[HSE06-D3(BJ)//r²SCAN+rVV10] SiO2(101) surface in the α-cristobalite phase with a silanol number of 4.9 OH/nm² (single silanols), etch step (*O)3SiF + PF5(g) → (*O)2SiF2 + *OPF4 (PF5 breaking the Si-O back bond), lateral cell size: 1.63 nm²: calculated electronic gap of the starting thin slab model, counting surface states = 7.75 eV, slab valence band maximum (VBM) including surface states, relative to vacuum, before reaction = -9.15 eV, position of the slab's lowest empty level prior to reaction, with the vacuum level set to zero = -1.40 eV, calculated E_gap (thin slab, incl. surface states, TS) = 7.66 eV, calculated energy gap E_g of the thin slab with its surface states after reaction, before product desorption = 7.78 eV
[HSE06-D3(BJ)//r²SCAN+rVV10] chlorine-passivated Si(100)-2×1 surface with one chlorine atom on each dimer atom, etch step Cl2(g) → Cl (on the site's neighbour Si) + Cl (on the site's own Si), with the surface's Si-Si parted (the first reaction of Cl2 near the Si-O back bond of (*O)(*Si)(*SiCl)SiCl; O inserted in one of its back bonds), lateral cell size: 1.18 nm² (remark: its k-points omit Γ, so the gap may be too wide): calculated electronic gap of the starting thin slab model, counting surface states = 2.16 eV, slab valence band maximum (VBM) including surface states, relative to vacuum, before reaction = -6.61 eV, position of the slab's lowest empty level prior to reaction, with the vacuum level set to zero = -4.45 eV, calculated E_gap (thin slab, incl. surface states, TS) = 1.70 eV, calculated energy gap E_g of the thin slab with its surface states after reaction, before product desorption = 2.12 eV
[HSE06-D3(BJ)//r²SCAN+rVV10] β-Si3N4(0001) with surface group densities of 6.0 nm⁻² for NH2 and 6.0 nm⁻² for NH, etch step (*N)2SiF2 + HF(g) + MeOH(g) → (*N)SiF3 + *NH + CH3OH(g) (HF breaking the Si-N back bond, with MeOH as the proton's relay; once the site has reacted with 1 HF; the site also has a dative bond to *NH2), lateral cell size: 1.50 nm²: calculated electronic gap of the starting thin slab model, counting surface states = 4.39 eV, slab valence band maximum (VBM) including surface states, relative to vacuum, before reaction = -5.19 eV, position of the slab's lowest empty level prior to reaction, with the vacuum level set to zero = -0.80 eV, calculated E_g (thin slab with surface states, after the step, any gaseous product desorbed) = 4.42 eV, E_HOMO − E_vac of the slab (after the step, any gaseous product desorbed) = -5.13 eV, slab LUMO energy vs. vacuum after reaction, with any gas-phase product removed = -0.72 eV
[HSE06-D3(BJ)//r²SCAN+rVV10] slab of Ge(111) whose top-layer atoms are each capped with one Cl, etch step (*Ge)3GeCl + MeOH(g) → (*Ge)3Ge(OCH3) + HCl(g) (MeOH replacing Cl), lateral cell size: 1.25 nm² (remark: its k-points omit Γ, so the gap may be too wide): calculated electronic gap of the starting thin slab model, counting surface states = 1.72 eV, slab valence band maximum (VBM) including surface states, relative to vacuum, before reaction = -6.53 eV, position of the slab's lowest empty level prior to reaction, with the vacuum level set to zero = -4.81 eV, calculated E_gap (thin slab, incl. surface states, TS) = 1.69 eV, calculated E_g (thin slab with surface states, after the step, any gaseous product desorbed) = 1.73 eV, E_HOMO − E_vac of the slab (after the step, any gaseous product desorbed) = -6.30 eV
[HSE06-D3(BJ)//r²SCAN+rVV10] OH/H-terminated GaN(10-10) (one OH per surface Ga, one H per surface N), etch step *NH + HF(g) → F (on 1 H) + *NH-H (HF splitting its H-F bond), lateral cell size: 0.99 nm²: calculated electronic gap of the starting thin slab model, counting surface states = 3.84 eV, slab valence band maximum (VBM) including surface states, relative to vacuum, before reaction = -7.14 eV, position of the slab's lowest empty level prior to reaction, with the vacuum level set to zero = -3.30 eV